First-principles data

Q: What does DFT-r2SCAN give for cubic CsH (cesium hydride) (Pm-3m)?
A: The direction-averaged hole mass m<sub>h</sub> (harmonic mean) is 0.507 m₀.

Task: estimate the MACE-MPA-0 (machine-learned potential) result for tetragonal HgPbS<sub>2</sub> (P-4m2).
Answer: E<sub>form</sub> -0.21 eV atom⁻¹

Q: What does DFT-r2SCAN give for monoclinic BiO<sub>5</sub>Tl<sub>2</sub> (C2/c) (uniaxially strained by -2.25% along [100])?
A: The longest center-to-vertex distance in the O coordination polyhedron is 2.537 Å and the average transverse strain is 0.944 %.

Q: What does DFT-HSE06 give for Ta3Ni4 (I4/mmm) (+1.6% biaxial strain in the (110) plane, other dimensions held)?
A: The calculated band-gap energy is 0.00 eV.

Task: estimate the vdW-DF2 result for trigonal BiO<sub>6</sub>PtTl (P312) (remark: doubtful: it includes the strain energy of another functional's geometry).
Answer: E<sub>form</sub> -0.68 eV atom⁻¹

Task: estimate the TM result for trigonal AgAuIn<sub>2</sub>Pd<sub>2</sub> (P3m1) (biaxial ε<sub>∥</sub> = +2%, (0001) plane).
Answer: average DOS within approximately ±0.2 eV of the Fermi level 0.384 states/eV per atom

Q: What does PBEsol+SOC give for tetragonal Hf<sub>2</sub>PtV (P4/mmm)?
A: The average DOS within approximately ±0.2 eV of the Fermi level is 1.046 states/eV per atom and the average electron speed at the Fermi level is 3.364 10⁵ m/s.

Q: What does DFT-r2SCAN give for cubic Cu<sub>4</sub>MgSn (F-43m) (uniaxially strained by -1.5% along [001])?
A: The volume per atom is 14.2 Å³ per atom.

Q: What does DFT-r2SCAN give for tetragonal AsInNi<sub>5</sub> (P4/mmm)?
A: The E<sub>form</sub> is -0.19 eV atom⁻¹.

Task: estimate the r²SCAN-L result for IrPdSi (P4/nmm) (on the lattice of IrNiSi).
Answer: average DOS within approximately ±0.2 eV of the Fermi level 0.582 states/eV per atom

Q: What does r²SCAN+D3(BJ) give for rhombohedral Br<sub>6</sub>PtSr (R-3m)?
A: The volume per atom is 33.2 Å³ per atom.

Task: estimate the DFT-PBEsol result for monoclinic Ba<sub>2</sub>CoHgO<sub>4</sub> (P2/m).
Answer: incompressibility 52 GPa

Q: What does DFT-PBEsol give for triclinic CrPt<sub>4</sub> (P-1) ((100) in-plane biaxial strain of -3.6%, no out-of-plane cell relaxation)?
A: The net spin moment is 0.00 Bohr magnetons per atom.

Task: estimate the DFT-HSE06 result for monoclinic AsCdP (C2) (pressure: 1.5 GPa).
Answer: calculated band-gap energy 0.00 eV

Q: What does TASK give for C12H12N2Te2 (P-1) (at 2 GPa)?
A: The direction-averaged hole mass m<sub>h</sub> (harmonic mean) is 0.981 m₀.

Q: What does HLE17 give for monoclinic MgO<sub>4</sub>Sr (C2)?
A: The direction-averaged hole mass m<sub>h</sub> (harmonic mean) is 2.194 m₀.

Task: estimate the OFR2 result for monoclinic CuPdRh<sub>6</sub> (C2/m) (C2/m ordering, 50% unlike pairs) (remark: doubtful: the average over energy may be far from the value at the Fermi level itself, and can even change the other way).
Answer: average DOS within approximately ±0.4 eV of the Fermi level 1.363 states/eV per atom

Q: What does HISS give for monoclinic GeRu<sub>2</sub>Si (P2<sub>1</sub>)?
A: The volume per atom is 13.2 Å³ per atom.

Q: What does PBEsol+DMFT give for tetragonal Ag<sub>2</sub>Al<sub>4</sub>CoTa (P4/mmm)?
A: The largest screened d-shell local moment in the paramagnetic phase is 0.828 μB, the largest instantaneous d-electron local moment is 1.574 μB and the m*/m<sub>band</sub> is 1.785.

Task: estimate the PET-OMat-S (machine-learned potential) result for Ta3W2Co (Cmmm).
Answer: minimum optical phonon frequency ω<sub>min</sub> at the Γ point (imaginary modes negative) 96.82 cm^-1

Q: What does DFT-r2SCAN give for orthorhombic Ag<sub>5</sub>Al<sub>4</sub> (Immm) (biaxial ε<sub>∥</sub> = -1.2%, (010) plane)?
A: The longest center-to-vertex distance in the Al coordination polyhedron is 2.995 Å and the out-of-plane strain normal to (010) is 2.267 %.

Q: What does DFT-PBEsol give for Y5Zn3 (P63/mcm)?
A: The crystal density is 5.405 g/cm3, the average nearest-neighbour interatomic distance is 3.021 Å, the unit-cell parameter a is 8.594 Å, the cell length c is 6.154 Å and the average Y-site bond length (first coordination sphere) is 3.041 Å.

Task: estimate the GW (G0W0@r²SCAN) result for monoclinic Li<sub>3</sub>NbO<sub>4</sub> (lithium orthoniobate) (C2/m).
Answer: calculated band-gap energy 4.32 eV

Task: estimate the r²SCAN+D3(BJ) result for triclinic C<sub>22</sub>H<sub>32</sub>Se<sub>4</sub> (P-1) (at the lattice parameters of C<sub>22</sub>H<sub>32</sub>S<sub>4</sub>).
Answer: direction-averaged hole mass m<sub>h</sub> (harmonic mean) 1.352 m₀